Simulation summary

1. SiO2 on Si(001) (model 4), Si dangling bond (backed by three Si, a centre of the Pb family) near the interface, 1.3 Å into the Si from interface 1, total charge 0, reaction: Si• + H2 → Si-H + H: HSE06 (remark: one path at one site in one model; the released atom ends up bonded, not free; this method missed its lab check) energy of the initial state relative to the neutral dangling bond alone and H2 in the gas 0.45 eV, energy of the transition state relative to the neutral dangling bond alone and H2 in the gas 1.04 eV, energy of the final state relative to the neutral dangling bond alone and H2 in the gas 0.60 eV, reaction energy from separated reactants to separated products 1.10 eV
2. C DB backed by three Si atoms near the interface of SiO₂ with the polar faces of 4H-SiC, interface model 4, 0.8 Å into the 4H-SiC from interface 2, the C face, (000-1), of 4H-SiC against SiO2, total charge 0, reaction: C• + H2 → C-H + H: LC-ωPBE (remark: one path at one site in one model; the same calculation in HSE06 missed its lab check) energy of the initial state relative to the neutral dangling bond alone and H2 in the gas 0.72 eV, energy of the transition state relative to the neutral dangling bond alone and H2 in the gas 0.88 eV, reaction energy from separated reactants to separated products 0.06 eV